DFT results

## gas-phase dissociative electron attachment e⁻ + MoMeCl → MoCl⁻ + CH3
ωB97M-V//ωB97X-D3(BJ) results
remark: not checked against measurements; a ground state's spin is unsure
thermochemical threshold energy at 0 K: 1.20 eV

## reaction H2* + F* → HF* + H* on Ru/Si-terminated CsCl-type RuSi(110)
harmonic transition-state theory on rev-vdW-DF2 results
remark: this method missed its lab check on barriers
log10 of the forward rate constant in s⁻¹ (200 °C, per site at unit coverages): 2.9
log10 of the forward rate constant in s⁻¹ (300 °C, per site at unit coverages): 4.6
log10 of the forward rate constant in s⁻¹ (400 °C, per site at unit coverages): 5.8
log10 of the backward rate constant in s⁻¹ (300 °C, per site at unit coverages): 9.4

## Rh self-adatom on fcc Rh(311), ideal, unreconstructed surface
DFT (PBEsol) results
remark: not checked against measurements
formation energy (against the bulk): 0.54 eV

## gas-phase reaction PtCl2 → PtCl + Cl
ωB97M-V//PBE0-D3(BJ) results
remark: not checked against measurements; spin-orbit coupling is treated only roughly; the program warned about an electronic state
reaction enthalpy at 298 K: 326.2 kJ/mol

## gaseous Zr(OMe)3(SMe), name: (methanethiolato)trimethoxozirconium
r2SCAN-D4//ωB97X-D3(BJ) results
remark: not checked against measurements
vertical ionization energy: 8.06 eV
adiabatic ionization energy: 7.75 eV

## Mo(100) surface carrying 5.1 adsorbed sulfur atoms per nm², with no termination before adsorption, cell area 0.79 nm²
r2SCAN+rVV10 results
remark: from a provisional projection; r2SCAN+rVV10's magnetism here may be an artefact
mean S-Mo ICOHP (added S bonded to 5 Mo): -2.56 eV
mean S-Mo bond order ICOBI (added S bonded to 5 Mo): 0.39

## slab model of the orthorhombic Pca21 ZrO2 (011) surface (free-standing, 8 cation layers), polar axis c, with 1 × (O²⁻ added on the positive face and O²⁻ taken off on the negative face) per 38 Å² cell
r2SCAN+rVV10 results
remark: not checked against measurements; it may have no barrier to the lower form; only metastable; the k-mesh can miss a band edge
electron affinity (from the bulk band edge, polarization's positive face): 2.84 eV
electron affinity (from the bulk band edge, polarization's negative face): 1.40 eV

## clean (010) face of orthorhombic NiSi (Pnma, shortest axis b), Cl atom (bonded to Mo) of intact adsorbed MoOCl4, areal coverage of 0.89 per square nanometer
r2SCAN ΔSCF on r2SCAN+rVV10 geometries results
remark: its lab check passed, but had no case like this; the thin slab distorts; the surface is metastable, as it has a lower form; at best metastable, as a reacted form is lower; a charge-transfer final state, so the main line may lie higher
core-level Cl 2p3/2 binding energy (from the Fermi level, calibrated to one measured line): 197.44 eV

## gaseous WCl5, 10 Pa in 100 Pa of N2
ωB97M(2)//PBE0-D3(BJ) results
remark: not checked against measurements; spin-orbit coupling is treated only roughly; a ground state's spin is unsure
log10 of the equilibrium fraction of formula units that are monomers (100 °C): 0.0
log10 of the equilibrium fraction of formula units that are monomers (200 °C): 0.0
log10 of the equilibrium fraction of formula units that are monomers (300 °C): 0.0
log10 of the equilibrium fraction of formula units that are monomers (400 °C): 0.0

## (111) facet of MgO, hydroxylated to 13.1 bridging OH per nm², Si atom (in C3H9Si; bonded to 3 C, and to O of the surface) of the adsorbed product of the step O-H* + SiMe3(NMe2) → O-SiMe3* + HNMe2, areal coverage of 1.09 per square nanometer
HSE06 ΔSCF on r2SCAN+rVV10 geometries results
remark: its lab check passed, but had no case like this; the product may have lower forms
core-level Si 2p3/2 binding energy (from the vacuum level of the adsorbate-free surface, calibrated to one measured line): 104.19 eV

## the aqueous cleavage of the Ge-O bond of GeH(GeH3)2-OH (a cluster model of germanium) by HF with H3O⁺, 3 further explicit waters, etchant at 1 mol/L, its parts already together, associative path
r2SCAN-D4/SMD//B3LYP-D4 results
remark: this method missed its lab check
Gibbs energy of the reactant complex relative to the separated reactants (25 °C): 13.4 kJ/mol
Gibbs energy of the intermediate relative to the separated reactants (adduct, 25 °C): 12.8 kJ/mol
Gibbs energy of the product complex relative to the separated reactants (25 °C): 1.2 kJ/mol

## interstitial Nb in amorphous Ta2N, initially placed in the largest voids and relaxed, averaged over sites
r2SCAN meta-GGA results
remark: not checked against measurements; a learned potential made the glass; the glass settled further at some sites
solution energy (against bulk Nb): -0.25 eV

## aluminum nitride, carbon on the nitrogen site (C(N)), spin magnetic moments of 1 and 0 μB in charge states 0 and -1, respectively
HISS results
remark: this level is far from its measurements; such values missed their lab check
emission width at 0 K (electron capture at charge 0): 0.63 eV
emission width at 0 K (hole capture at charge -1): 0.59 eV

## cobalt disilicide in Fm-3m, aluminum diffusion by exchange with a vacancy, replacing silicon, with a silicon-site vacancy as its partner
r2SCAN meta-GGA results
remark: not checked against measurements; a structure wasn't relaxed in its final electronic state; a saddle isn't fully relaxed; an upper bound; activation energies built on it missed their lab check
migration barrier (in all three dimensions): 1.80 eV
top of the highest hop in which the guest moves (above the lowest guest-vacancy pair): 1.44 eV

## β-Si3N4 in P63/m, Ta on Si's site, net spin 0 μB at charge -1 and 1 μB at charge -2
HISS results
remark: the spin is unsure; such values missed their lab check
relaxation energy (charge -1, from the geometry of charge -2): 0.82 eV
Huang Rhys factor (charge -1, from the geometry of charge -2): 17
effective phonon energy (charge -1, along the -1/-2 configuration coordinate): 40 meV
relaxation energy (charge -2, from the geometry of charge -1): 0.80 eV
Huang Rhys factor (charge -2, from the geometry of charge -1): 16
effective phonon energy (charge -2, along the -1/-2 configuration coordinate): 41 meV

## CNH2 adsorbed on Ni-terminated δ-Ni2Si(100) (axes b < a < c)
RPBE//rev-vdW-DF2 results
remark: the same calculation in rev-vdW-DF2 missed its lab check
formation energy (against CH4(g), NH3(g) and H2(g)): 2.52 eV